Computed values

Within r²SCAN, LiAc2HS3 in Immm is found to have a field gradient Vzz (Li) of -0.143 ×10²¹ V/m², a field gradient's asymmetry (Li) of 0.79, a quadrupole coupling size (Li) of 0.138 MHz, a highest NQR line (Li) of 0.076 MHz, a field gradient Vzz (Ac) of 12.9 ×10²¹ V/m² and a field gradient's asymmetry (Ac) of 0.48.
Within r²SCAN shifted to the HSE06 gap with spin–orbit coupling, K₂CdPb intermetallic in No. 63 is found to have a theoretical onset above band gap of 0.21 eV, an onset of direct absorption at 10 per μm of 1.18 eV, a direct absorption at 589 nm of 69 per μm and an efficiency of an ideal solar cell 0.5 μm thick by direct absorption of 6.2 %.
lithium germanide (Li₄Ge) in No. 198 was studied in r²SCAN shifted to the HSE06 gap, where its refractive index at long wavelengths equals 4.19, its electronic permittivity equals 17.5, its refractive index at 589 nm equals 4.68, its onset of direct absorption at 1 per μm equals 0.84 eV, its theoretical onset above band gap equals 0.39 eV and its onset of direct absorption at 10 per μm equals 1.20 eV.
Within r²SCAN, Ti₅VAu₂ intermetallic in No. 115 is found to have a states at Fermi level with spin-orbit coupling of 0.66 per eV per atom.
Within r²SCAN, lanthanum silver sulfide (La₂AgS₄) in No. 14 is found to have a mean electron effective mass of 1.60 m_e.
Ta2CuAu in P4mm was studied in r²SCAN, where its nearest neighbours (Cu–Au) equals 2.72 Å, its nearest neighbours (Ta–Cu) equals 2.74 Å and its nearest neighbours (Ta–Ta) equals 2.84 Å.
Mg₂NiCu intermetallic in No. 225 was studied in r²SCAN (remark: metallic, and in good metals electrons carry most of the heat), where its electronic thermal conductivity by Wiedemann Franz at 300 K equals 140 W/(m K), its bulk over shear modulus equals 2.15, its longitudinal sound speed equals 5.36 km/s, its transverse sound speed equals 2.87 km/s, its mean sound speed equals 3.21 km/s, its Debye temperature equals 392 K and its minimum lattice thermal conductivity equals 1.0 W/(m K).
Within HSE, 2H-VTe2 in P63/mmc is found to have a theoretical band gap of 0.00 eV.
Within r²SCAN, Zr₂RhPt intermetallic in No. 38 is found to have a colour CIELAB (L*) of 78, a colour CIELAB (a*) of 0.00, a colour CIELAB (b*) of 1 and a colour CIELAB (C*) of 2.
Within r²SCAN, lanthanum copper gold silicide (La₂CuAu₃Si₄) in No. 115 is found to have a states at the Fermi level per eV per atom of its element (La 5d) of 0.49, a states at the Fermi level per eV per atom of its element (La 4f) of 0.092, a states at the Fermi level per eV per atom of its element (Cu 3d) of 0.13, a states at the Fermi level per eV per atom of its element (Au 5d) of 0.12 and a states at the Fermi level per eV per atom of its element (Si 3p) of 0.32.
Within r²SCAN+rVV10, AgSbBr₆ in No. 84 is found to have a formation energy of -0.46 eV/atom.
magnesium nickel phosphide (MgNiP) in No. 129 was studied in r²SCAN, where its volume equals 14.0 Å³/atom.
Within HSE, C₆H₄Cl₂CuN₂ in No. 14 is found to have a theoretical least direct gap of 3.10 eV.
Si2O3(OH)2 in C2 was studied in r²SCAN+rVV10 shifted to the HSE06 gap, where its refractive index at 589 nm (along c) equals 1.46, its refractive index at 589 nm (along b) equals 1.46 and its refractive index at 589 nm (perpendicular to the bc plane) equals 1.48.
Li2AgTcCl8 in C2/m was studied in r²SCAN, where its nearest neighbours (Tc–Cl) equals 2.35 Å, its nearest neighbours (Ag–Cl) equals 2.41 Å and its nearest neighbours (Li–Cl) equals 2.46 Å.
Rh2ZrGa in I4/mmm was studied in r²SCAN, where its states at the Fermi level equals 0.26 per eV per atom.